| compound | symmetry | case | method | remark | calculated largest gap near EF [eV] | calculated energy gap between occupied and unoccupied states [eV] |
|---|---|---|---|---|---|---|
| MgSn3Zn4O8 | Pm | F substituting for O (site 8 of 8), 1 in 16 | B3PW91 | - | 1.547 | 0.000 |
| AgCuGeHgSe4 | I-4 | Cd on the Hg site, 1 in every 4 substituted | HSE12 | - | 0.779 | 0.779 |
| ordered GeS0.125Se0.875 | Cm | As on the Se site (site 1 of 5), 1 in every 14 substituted | mBJ | - | 1.016 | 0.000 |
| Cd5MgSeTe5 | Pm | As on the Te site (site 1 of 5), 1 in every 10 substituted | hybrid DFT (HSE06) | doubtful: the run may have ended in a false, metastable or unconverged electronic or spin state | 1.382 | 0.000 |